r²SCAN predicts that Sc₃AsN [Cmcm, no. 63] has a number of 3d electrons per scandium atom in filled states of 1.8, a mean energy of the filled scandium 3d states measured from the Fermi level of -2.16 eV, a number of 4s electrons per arsenic atom in filled states of 1.6, a mean energy of the filled arsenic 4s states measured from the Fermi level of -11.47 eV, a number of 4p electrons per arsenic atom in filled states of 4.1 and a mean energy of the filled arsenic 4p states measured from the Fermi level of -3.48 eV.